Crystal; Case; Theory; Remark; Log10 of the net rate per site in s⁻¹, ignoring competing reactions (150 °C); Log10 of the net rate per site in s⁻¹, ignoring competing reactions (250 °C); Log10 of the net rate per site in s⁻¹, ignoring competing reactions (350 °C); Log10 of the net rate per site in s⁻¹, ignoring competing reactions (450 °C)
methylated amorphous SiO2 (a model of SiOCH), with 2.8 Si-CH3 and 1.4 OH per nm²; reaction O-H* + butanal → O-(butanal·H)*, 1.45 nm² cell, gas at 10 Pa; transition-state theory on optB88-vdW//r2SCAN+rVV10; "r2SCAN+rVV10 missed its lab check on sticking probabilities; one patch of a glass that a learned potential made; the product can fall back, so it assumes a further step that takes 1 s; the slab may have a lower form"; -9.3; -7.9; -8.5; -9.3